Computed values

compound, method, remark, result
"on Rh(111), the step Rh(cyclo-CCHCHCHCH)(CO)2(a) → Rh(CO)2(a) + cyclo-CCHCHCHCH(a)", rev-vdW-DF2, the saddle has no imaginary mode on a rigid slab, d(Rh–C) at the transition state for the bond being cleaved 2.94 Å; Bader charge on the adsorbate in the transition state (net) -0.69 e; ZPE correction to the forward barrier -0.03 eV
"Rh(CH2CHCH2)(CO)2* → Rh(CH2CHCH2)(CO)* + CO* over the Si-terminated (011) facet of RhSi (MnP-type structure, b < a < c)", rev-vdW-DF2, -, "d(Rh–C) at the transition state for the bond being cleaved 4.05 Å; imaginary frequency of the transition state (magnitude, rigid slab) 91 cm⁻¹; Bader charge on the adsorbate in the transition state (net) -1.08 e; ZPE correction to the forward barrier -0.05 eV"